Q: What does HSE06 give for Ag$_{2}$In$_{2}$Se$_{3}$Te (C2)?
A: The cell length a is 13.57 Å, the cell parameter along the b axis is 6.229 Å, the c is 6.294 Å, the calculated density is 5.662 g/cc, the average nearest-neighbour interatomic distance is 2.649 Å and the ∠(a, c) of the conventional cell is 116.8 deg.

Task: estimate the rSCAN result for MgHg$_{4}$S$_{3}$Te$_{2}$ (I-4m2).
Answer: calculated E$_{g}$ 0.20 eV

Task: estimate the MACE-MPA-0 (machine-learned potential) result for Co$_{3}$Zn (P-6m2).
Answer: elastic modulus C$_{44}$ 65.56 GPa, Voigt-Reuss-Hill Poisson ratio ν$_{VRH}$ 0.307, longitudinal wave speed c$_{L}$ in a polycrystal 5.524 km s⁻¹, polycrystalline shear wave velocity 2.916 km s⁻¹ and Debye temperature Θ$_{D}$ from the average sound velocity 428.1 K

Q: What does HISS give for Ge$_{11}$Si$_{5}$ (P3m1)?
A: The calculated E$_{g}$ is 0.92 eV.

Task: estimate the r2SCAN result for Mg$_{6}$S$_{2}$Te$_{3}$Se (Cm).
Answer: harmonic mean of the directional hole effective masses 0.521 m_0, G$_{VRH}$ 16.13 GPa, isotropic Young's modulus in the Voigt–Reuss–Hill (VRH) scheme 43.16 GPa, Voigt-Reuss-Hill Poisson ratio ν$_{VRH}$ 0.338 and longitudinal wave speed c$_{L}$ in a polycrystal 4.497 km s⁻¹

Q: What does r2SCAN give for InCdGaF6 (P312) (+1.2% biaxial strain in the (0001) plane)?
A: The strain energy per atom is 1.334 meV per atom and the half-trace of the in-plane stress tensor (compression negative) is 1.051 GPa.

Task: estimate the PBEsol result for MgCd$_{3}$Zn$_{3}$S$_{7}$ (R3m).
Answer: lowest zone-center optical phonon frequency (negative if imaginary) 26.09 1/cm, mean electronic dielectric constant ε$_{∞}$ 5.914, Tr(κ$_{L}$)/3 at 300 K 7.739 W/mK, lattice thermal conductivity κ$_{⊥}$ (normal to c) at 300 K 8.773 W/mK, lattice contribution to the c-axis thermal conductivity at 300 K 5.671 W/mK and average lattice thermal conductivity of the isotopically pure crystal at 300 K 8.067 W/mK

Task: estimate the PBEsol result for Zr$_{3}$Ru$_{6}$Sn$_{2}$Ge (Immm).
Answer: volume per atom 15.9 A^3/atom

Task: estimate the PBEsol result for hafnium zirconate (P2$_{1}$/m) (remark: without LO-TO splitting).
Answer: ω$_{max}$(Γ) 689 1/cm

Q: What does PBEsol give for Na$_{2}$Al$_{2}$Se$_{3}$S (P1)?
A: The harmonic mean of the directional hole effective masses is 0.553 m_0, the G$_{VRH}$ is 12.73 GPa, the isotropic Young's modulus in the Voigt–Reuss–Hill (VRH) scheme is 31.81 GPa, the maximum phonon frequency at Γ (simulation cell) is 451.4 1/cm, the mixing enthalpy with respect to C2/c NaAlSe$_{2}$ and C2/c NaAlS$_{2}$ is 3.051 meV per atom and the Voigt-Reuss-Hill Poisson ratio ν$_{VRH}$ is 0.249.

Q: What does r2SCAN+rVV10 give for Mg$_{2}$PbSiPAs$_{3}$ (P1)?
A: The conduction-band effective mass is 0.32 m_0.

Task: estimate the r2SCAN result for CrIr$_{3}$ (Pm-3m) (ε$_{biax}$ = +0.75% in the (110) plane).
Answer: calculated E$_{g}$ 0.00 eV

Q: What does r2SCAN give for SnGeN2 (P63/mmc)?
A: The N(E) within ~0.2 eV of E$_{F}$ is 0.062 states/eV per atom.

Task: estimate the LDA result for RuCo$_{2}$Si$_{3}$ (P4/mmm).
Answer: E$_{f}$ -0.57 eV atom⁻¹

Task: estimate the HSE12s result for HfZrZn2Cu2Al2 (P-4m2).
Answer: calculated E$_{g}$ 0.00 eV

Task: estimate the optPBE-vdW result for TaZn7 (Fm-3m).
Answer: calculated E$_{g}$ 0.00 eV

Q: What does HSE06 give for MgY3Si2 (P4/mmm)?
A: The volume per atom is 23.5 A^3/atom.

Task: estimate the HSE06 result for HfTiBS (P6$_{3}$mc).
Answer: E$_{f}$ -1.25 eV atom⁻¹

Task: estimate the HSE06 result for B$_{3}$As$_{2}$Sb (I-4m2) (ε$_{biax}$ = -2% in the (001) plane).
Answer: calculated E$_{g}$ 1.26 eV

Q: What does r2SCAN-L give for W2SiGe3 (Amm2)?
A: The N(E) within ~0.2 eV of E$_{F}$ is 0.204 states/eV per atom.

Task: estimate the r2SCAN result for HfZrTa2V4Ge4 (I4mm).
Answer: volume per atom 15.8 A^3/atom

Q: What does r2SCAN give for Ba$_{2}$InAlO$_{5}$ (Imma)?
A: The Debye temperature Θ$_{D}$ from the average sound velocity is 422.9 K.

Q: What does r2SCAN give for NaCuC$_{2}$ (P4/mmm) (+1% uniaxial deformation along [100], cell otherwise fixed)?
A: The average nearest-neighbour interatomic distance is 1.761 Å, the min. C–1NN distance is 1.245 Å and the longest C–X distance (X = first-shell neighbor) is 1.245 Å.

Q: What does HSE06 give for K$_{3}$Cu$_{3}$P$_{2}$ (R-3m) (at 1 gigapascals)?
A: The lowest zone-center optical phonon frequency (negative if imaginary) is 83.97 1/cm.